non-crystalline InGaZnO$_{4}$ formed by cooling at 270 kelvin per picosecond, O atom (bonded to 2 In and 2 Ga; 3.72 Å from the defect) at interstitial H (charge -1; as a hydroxyl; nearest metals Ga at 2.5 Å, Zn at 2.6 Å, Zn at 2.7 Å, In at 2.7 Å and Zn at 2.8 Å) by LAK on r²SCAN geometries (remark: such values missed their lab check; a learned potential made the glass; it may ionize in a larger cell; metals trap two of the electrons, and in HSE06 such forms are almost never as stable as charge +1; includes a lasting rearrangement of the glass) → quadrupole coupling C_Q of ¹⁷O 4.05 MHz